Formula, Space group, Functional, Remark, Result
CdTlNaS₂, C2/m, HLE16, -, harmonic mean of the directional hole effective masses 0.725 m_0
Y4Te3Se2S2, C2, PBEsol, doubtful, harmonic mean of the directional hole effective masses 0.581 m_0
Ga₂CaSiPN₃, Cm, r²SCAN+D4, -, harmonic mean of the directional hole effective masses 1.429 m_0
Zn₂Cd₄STe₅, P3m1, AM05, doubtful: the gap is so narrow that the bands may be inverted, harmonic mean of the directional hole effective masses 0.158 m_0
BaPb2SrO4, P4/mmm, HSE03, -, harmonic mean of the directional hole effective masses 0.175 m_0
Sn₄AsI₅, C2/m, rev-vdW-DF2, -, harmonic mean of the directional hole effective masses 0.117 m_0
InCa₂SbO₆, C2/m, PBEsol, -, harmonic mean of the directional hole effective masses 1.679 m_0; Voigt–Reuss–Hill shear modulus 63.23 GPa; Hill-averaged Young's modulus 166.3 GPa; Poisson's ratio (Hill) 0.315; longitudinal sound velocity vl (polycrystalline) 6.572 km s⁻¹
Mg₂LiNS, P4/mmm, r2SCAN, -, harmonic mean of the directional hole effective masses 0.605 m_0; median optical transition energy 6.626 eV
La₄Ba₂SO₇, R3m, PBEsol, doubtful, harmonic mean of the directional hole effective masses 2.114 m_0
Ag4TiTe2S2, C2, PBEsol, -, harmonic mean of the directional hole effective masses 0.933 m_0; Voigt–Reuss–Hill shear modulus 16.63 GPa; Hill-averaged Young's modulus 45.15 GPa; largest normal-mode wavenumber at the simulation cell's Brillouin-zone center 383.7 cm⁻¹; alloy formation enthalpy from the I4̄2m parent compounds Ag₄TiTe₄ and Ag₄TiS₄ 1.395 meV/atom; Poisson's ratio (Hill) 0.358
AgScS₂, P4̄2₁m, PBEsol, -, harmonic mean of the directional hole effective masses 0.515 m_0; Voigt–Reuss–Hill shear modulus 37.55 GPa; Hill-averaged Young's modulus 97.50 GPa; elastic stiffness c11 125.6 GPa; elastic stiffness c12 55.04 GPa
Zn₃CdS₂Se₂, Amm2, GLLB-SC, -, harmonic mean of the directional hole effective masses 0.384 m_0